Computed values

Compound & System & Method & Remark & Arrhenius E_des for intact molecular desorption at 250 °C [eV] & log10 of the first-order rate constant for molecular desorption in s⁻¹ at 150 °C & log10 of the first-order rate constant for molecular desorption in s⁻¹ at 250 °C \\
\hline
amorphous SiO2 with 4.1 OH/nm² & bis(ethylcyclopentadienyl)ruthenium adsorbed on a full inhibitor layer of methanesulfonic acid (bound by MeSO3H + OH* → CH3SO3* + H2O; 3.4 per nm²), 1.45 nm² cell & transition-state theory on rev-vdW-DF2//r²SCAN+rVV10 & not checked against measurements; one patch of a glass that a learned potential made; the slab has a lower form; with estimated vibrations & 0.58 & 11.3 & 12.7 \\